First-principles data

ordered Sn0.25Ge0.75 [P63mc, No. 186], (0001)-plane biaxial strain: -1% | r²SCAN | average volume per atom: 25.4 Å³/atom
TlInTe3 [R3m] | PBE+D3(BJ) | calculated electronic band gap: 0.00 eV
InAl2GaAs3Sb [P1, No. 1], ordered P1 structure with 58% unlike-atom pairs | HSE06 (remark: doubtful: it includes the strain energy of another functional's geometry) | total energy minus that of the Cm configuration in which 54% of pairs are unlike: 0.198 meV per atom
ordered W0.5Mo0.5Se2, 2D sheet, uniaxial Δa/a0 = +2.4%, with a the shortest lattice vector | PBEsol | a-axis lattice constant: 3.350 Å | b-axis length: 5.639 Å | average nearest-neighbor distance: 2.515 Å | out-of-plane distance between the outermost atoms: 3.316 Å | minimum distance from W to its nearest neighbors: 2.513 Å | longest W–X distance (X = first-shell neighbor): 2.535 Å